Simulation summary

| compound | space group | functional | remark | formation energy per atom [eV/atom] |
|---|---|---|---|---|
| LiAl2In3S4Se4 | P-4 | r2SCAN | - | -0.97 |
| FePt2Ni2 | R3m | optB88-vdW | doubtful: it includes the strain energy of another functional's geometry | -0.04 |
| YScO3 | R-3 | HSE06 | - | -3.69 |
| Hf2Mo2C3 | C2/m | PBEsol | - | -0.64 |
| Ag2ZnCl4 | I-4 | PBEsol | - | -0.75 |
| Hf2NbSnS8 | P2/m | rVV10 | - | -1.21 |
| Fe2CoNi3 | Cmmm | r2SCAN | - | -0.11 |
| Ba4CaZn | P4/mmm | r2SCAN | - | -0.04 |